r2SCAN+U predicts that triclinic Ni<sub>4</sub>Li<sub>3</sub>F<sub>18</sub> (space group No. 1) has a maximum local moment m<sub>max</sub> of 1.00 μB and a saturation magnetization of 0.05 T.
r2SCAN+rVV10 gives Li3MnBi2 (space group I-42d) a maximum local moment m<sub>max</sub> of 4.24 μB, a saturation magnetization of 0.33 T, an unsigned degree of spin polarisation at E<sub>F</sub> of 100 % and a magnetic energy difference ΔE = E<sub>other</sub> − E<sub>FM</sub> (lowest-energy other order) of 102 meV per magnetic atom.
r²SCAN gives rhombohedral CmHfTa<sub>3</sub>C<sub>5</sub> (space group No. 160) a maximum local moment m<sub>max</sub> of 6.32 μB, a saturation magnetization of 0.00 T, an unsigned degree of spin polarisation at E<sub>F</sub> of 0.0 % and a magnetic energy difference ΔE = E<sub>other</sub> − E<sub>FM</sub> (lowest-energy other order) of -12 meV per magnetic atom.
r²SCAN predicts that hexagonal FeZr<sub>6</sub>Te<sub>2</sub> (space group No. 189) has a maximum local moment m<sub>max</sub> of 1.81 μB, a saturation magnetization of 0.08 T and an unsigned degree of spin polarisation at E<sub>F</sub> of 3 %.
r2SCAN+U gives Cs4InCrCl8 (space group I4/mmm) a maximum local moment m<sub>max</sub> of 3.00 μB, a saturation magnetization of 0.00 T and a magnetic energy difference ΔE = E<sub>other</sub> − E<sub>FM</sub> (lowest-energy other order) of -34 meV per magnetic atom.
PBE predicts that cubic Pt<sub>6</sub>CrGe (space group No. 225) has a maximum local moment m<sub>max</sub> of 2.90 μB, a saturation magnetization of 0.29 T, an unsigned degree of spin polarisation at E<sub>F</sub> of 40 % and a magnetic energy difference ΔE = E<sub>other</sub> − E<sub>FM</sub> (lowest-energy other order) of 63 meV per magnetic atom.
r2SCAN+U+rVV10 predicts that monoclinic W<sub>2</sub>Mn<sub>3</sub>Cl<sub>12</sub> (space group No. 12) has a maximum local moment m<sub>max</sub> of 4.49 μB and a saturation magnetization of 0.41 T.
r²SCAN gives cubic OsCsF<sub>6</sub> (space group No. 216) a maximum local moment m<sub>max</sub> of 1.41 μB, a saturation magnetization of 0.18 T and a magnetic energy difference ΔE = E<sub>other</sub> − E<sub>FM</sub> (lowest-energy other order) of 0.0 meV per magnetic atom.
r²SCAN gives hexagonal AlOs<sub>3</sub>Zr<sub>2</sub> (space group No. 194) a maximum local moment m<sub>max</sub> of 0.50 μB, a saturation magnetization of 0.18 T, an unsigned degree of spin polarisation at E<sub>F</sub> of 15 % and a magnetic energy difference ΔE = E<sub>other</sub> − E<sub>FM</sub> (lowest-energy other order) of 2 meV per magnetic atom.
r²SCAN predicts that cubic MnNiO<sub>2</sub> (space group No. 227) has a maximum local moment m<sub>max</sub> of 4.09 μB, a saturation magnetization of 0.00 T and a magnetic energy difference ΔE = E<sub>other</sub> − E<sub>FM</sub> (lowest-energy other order) of -155 meV per magnetic atom.
r2SCAN+rVV10 predicts that monoclinic Co<sub>7</sub>O<sub>10</sub> (space group No. 12) has a maximum local moment m<sub>max</sub> of 2.63 μB, a saturation magnetization of 0.51 T, an unsigned degree of spin polarisation at E<sub>F</sub> of 99 % and a magnetic energy difference ΔE = E<sub>other</sub> − E<sub>FM</sub> (lowest-energy other order) of 9 meV per magnetic atom.
r2SCAN+U gives orthorhombic CrMnNaO<sub>4</sub> (space group No. 74) a maximum local moment m<sub>max</sub> of 2.79 μB, a saturation magnetization of 0.92 T and a magnetic energy difference ΔE = E<sub>other</sub> − E<sub>FM</sub> (lowest-energy other order) of 11 meV per magnetic atom.
r2SCAN+U predicts that PdCr2O4 (space group I41/amd) has a maximum local moment m<sub>max</sub> of 2.40 μB, a saturation magnetization of 0.60 T and an unsigned degree of spin polarisation at E<sub>F</sub> of 100 %.
r2SCAN+rVV10 predicts that rhombohedral MoVF<sub>6</sub> (space group No. 148) has a maximum local moment m<sub>max</sub> of 1.66 μB, a saturation magnetization of 0.58 T and a magnetic energy difference ΔE = E<sub>other</sub> − E<sub>FM</sub> (lowest-energy other order) of 7 meV per magnetic atom.
r²SCAN predicts that hexagonal GaIrMn<sub>6</sub> (space group No. 187) has a maximum local moment m<sub>max</sub> of 3.79 μB, a saturation magnetization of 0.76 T, an unsigned degree of spin polarisation at E<sub>F</sub> of 24 % and a magnetic energy difference ΔE = E<sub>other</sub> − E<sub>FM</sub> (lowest-energy other order) of -175 meV per magnetic atom.
r2SCAN+rVV10 gives Fe₄TiCaP₄ (space group Amm2) a maximum local moment m<sub>max</sub> of 1.86 μB, a saturation magnetization of 0.05 T, an unsigned degree of spin polarisation at E<sub>F</sub> of 3 % and a magnetic energy difference ΔE = E<sub>other</sub> − E<sub>FM</sub> (lowest-energy other order) of -61.6 meV per magnetic atom.
r²SCAN predicts that orthorhombic PtTi<sub>2</sub>Sc<sub>2</sub>B<sub>5</sub> (space group No. 63) (remark: the magnetic order is undecided) has a maximum local moment m<sub>max</sub> of 0.43 μB, a saturation magnetization of 0.10 T, an unsigned degree of spin polarisation at E<sub>F</sub> of 1 % and a magnetic energy difference ΔE = E<sub>other</sub> − E<sub>FM</sub> (lowest-energy other order) of 0.0 meV per magnetic atom.
r²SCAN predicts that rhombohedral CoMo<sub>3</sub>Zr<sub>2</sub> (space group No. 166) has a maximum local moment m<sub>max</sub> of 1.57 μB, a saturation magnetization of 0.00 T, an unsigned degree of spin polarisation at E<sub>F</sub> of 0.0 % and a magnetic energy difference ΔE = E<sub>other</sub> − E<sub>FM</sub> (lowest-energy other order) of -23 meV per magnetic atom.
r²SCAN gives rhombohedral RuCrSr<sub>2</sub>O<sub>6</sub> (space group No. 148) a maximum local moment m<sub>max</sub> of 2.15 μB, a saturation magnetization of 0.00 T and a magnetic energy difference ΔE = E<sub>other</sub> − E<sub>FM</sub> (lowest-energy other order) of -286.7 meV per magnetic atom.
PBE predicts that orthorhombic Pd<sub>4</sub>FeLa (space group No. 65) has a maximum local moment m<sub>max</sub> of 3.11 μB, a saturation magnetization of 0.38 T, an unsigned degree of spin polarisation at E<sub>F</sub> of 52 % and a magnetic energy difference ΔE = E<sub>other</sub> − E<sub>FM</sub> (lowest-energy other order) of 36 meV per magnetic atom.
PBE predicts that NiFe2O2F4 (space group C2/m) has a maximum local moment m<sub>max</sub> of 3.47 μB, a saturation magnetization of 0.00 T and a magnetic energy difference ΔE = E<sub>other</sub> − E<sub>FM</sub> (lowest-energy other order) of -159 meV per magnetic atom.
r2SCAN+rVV10 predicts that Zr3MnN (space group Cmcm) has a maximum local moment m<sub>max</sub> of 3.62 μB, a saturation magnetization of 0.00 T, an unsigned degree of spin polarisation at E<sub>F</sub> of 0.0 % and a magnetic energy difference ΔE = E<sub>other</sub> − E<sub>FM</sub> (lowest-energy other order) of -42 meV per magnetic atom.
r2SCAN+rVV10 predicts that tetragonal ReRbN<sub>3</sub>Cl<sub>5</sub> (space group No. 139) (remark: the magnetic order is undecided) has a maximum local moment m<sub>max</sub> of 0.90 μB and a saturation magnetization of 0.00 T.
PBE predicts that cubic OsMn<sub>2</sub> (space group No. 227) has a maximum local moment m<sub>max</sub> of 0.57 μB, a saturation magnetization of 0.34 T, an unsigned degree of spin polarisation at E<sub>F</sub> of 63 % and a magnetic energy difference ΔE = E<sub>other</sub> − E<sub>FM</sub> (lowest-energy other order) of 9 meV per magnetic atom.
r2SCAN+rVV10 predicts that orthorhombic CrAsTe<sub>3</sub> (space group No. 26) has a maximum local moment m<sub>max</sub> of 3.21 μB, a saturation magnetization of 0.00 T and a magnetic energy difference ΔE = E<sub>other</sub> − E<sub>FM</sub> (lowest-energy other order) of -1 meV per magnetic atom.
PBE predicts that cubic Fe<sub>2</sub>Mg (space group No. 227) has a maximum local moment m<sub>max</sub> of 1.92 μB, a saturation magnetization of 1.04 T, an unsigned degree of spin polarisation at E<sub>F</sub> of 21 % and a magnetic energy difference ΔE = E<sub>other</sub> − E<sub>FM</sub> (lowest-energy other order) of 10 meV per magnetic atom.
r²SCAN gives PbMo6S8 (space group R-3) (remark: the magnetic order is undecided) a maximum local moment m<sub>max</sub> of 0.14 μB, a saturation magnetization of 0.06 T, an unsigned degree of spin polarisation at E<sub>F</sub> of 11 % and a magnetic energy difference ΔE = E<sub>other</sub> − E<sub>FM</sub> (lowest-energy other order) of 2 meV per magnetic atom.
r²SCAN predicts that monoclinic SrCm<sub>2</sub>HfO<sub>6</sub> (space group No. 4) has a maximum local moment m<sub>max</sub> of 6.38 μB, a saturation magnetization of 0.00 T and a magnetic energy difference ΔE = E<sub>other</sub> − E<sub>FM</sub> (lowest-energy other order) of -17 meV per magnetic atom.
r2SCAN+U gives rhombohedral Cr<sub>9</sub>Ba<sub>12</sub>Sb<sub>3</sub>O<sub>34</sub> (space group No. 146) (remark: the magnetic order is undecided) a maximum local moment m<sub>max</sub> of 2.38 μB, a saturation magnetization of 0.04 T and a magnetic energy difference ΔE = E<sub>other</sub> − E<sub>FM</sub> (lowest-energy other order) of -81 meV per magnetic atom.
r²SCAN gives RhPd (space group P-3m1) a maximum local moment m<sub>max</sub> of 1.31 μB, a saturation magnetization of 0.69 T, an unsigned degree of spin polarisation at E<sub>F</sub> of 19 % and a magnetic energy difference ΔE = E<sub>other</sub> − E<sub>FM</sub> (lowest-energy other order) of 16 meV per magnetic atom.
r2SCAN+U gives trigonal NiF<sub>3</sub> (space group No. 149) a maximum local moment m<sub>max</sub> of 1.71 μB, a saturation magnetization of 0.00 T and a magnetic energy difference ΔE = E<sub>other</sub> − E<sub>FM</sub> (lowest-energy other order) of -5 meV per magnetic atom.
r²SCAN predicts that CuPa2O6 (space group Immm) has a maximum local moment m<sub>max</sub> of 0.65 μB, a saturation magnetization of 0.00 T and a magnetic energy difference ΔE = E<sub>other</sub> − E<sub>FM</sub> (lowest-energy other order) of -1 meV per magnetic atom.